DFT results

According to a collision-limit estimate on ωB97M-V//PBE0-D3(BJ), the gas-phase reaction [GaBr]2 → 2 GaBr (remark: not checked against measurements) has a log10 of an upper bound on the high-pressure rate constant in s⁻¹ (200 °C) of 9.6, a log10 of an upper bound on the high-pressure rate constant in s⁻¹ (300 °C) of 10.7 and a log10 of an upper bound on the high-pressure rate constant in s⁻¹ (400 °C) of 11.6.